C2MoN4Zr5 [P-6m2, hexagonal] / r2SCAN / electrical resistivity at 300 K 49.5 μΩ·cm